Janus monolayer PbSnSe2 of SnS type with Sn–Se in the top sublayer and Pb–Se in the bottom sublayer, relaxed from a polar initial structure; HSE06 on r2SCAN+rVV10 geometries (remark: not checked against measurements); in-plane polarization P_2D 184 pC/m; change in electrostatic potential from the vacuum below to the vacuum above -0.636 V; effective charge from the dipole moment per metal atom divided by its polar displacement 4.9 e
SnS-type single-layer SnSiSeTe (top sublayer Si + Se, bottom sublayer Sn + Te), relaxed from a polar initial structure; HSE06 on r2SCAN+rVV10 geometries (remark: not checked against measurements; another form is lower than the polar one); in-plane polarization P_2D 478 pC/m; change in electrostatic potential from the vacuum below to the vacuum above -0.766 V; effective charge from the dipole moment per metal atom divided by its polar displacement 4.4 e